crystal & space group & method & formation energy [eV per atom] \\
\hline
FeMgO$_{12}$P$_3$Si & R3c, No. 161 & r²SCAN+U & -2.53 \\